DFT results

Compound & System & Theory & Remark & Relative energy with respect to the polar structure [meV per 10-atom cell] \\
\hline
monolayer CuGaP$_2$Se$_6$ with a CuInP$_2$S$_6$-type structure & zero polar displacement, clamped to the polar-phase cell & DFT-r2SCAN & not checked against measurements & 148.57 \\
monolayer CuBiP$_2$Se$_6$ with a CuInP$_2$S$_6$-type structure & in a form with the mobile ion in the middle plane, moved towards the phosphorus, on the polar form's lattice & r2SCAN+rVV10 & not checked against measurements & 93.13 \\
monolayer CuInP$_2$Se$_6$ with a CuInP$_2$S$_6$-type structure & at -2% biaxial strain, in a form with the mobile ion in the middle plane, moved towards the other metal, on the polar form's lattice & r2SCAN+rVV10 & not checked against measurements & 46.71 \\
monolayer AgSbP$_2$S$_6$ with a CuInP$_2$S$_6$-type structure & zero polar displacement, clamped to the polar-phase cell & DFT-PBEsol & not checked against measurements & 1.6 \\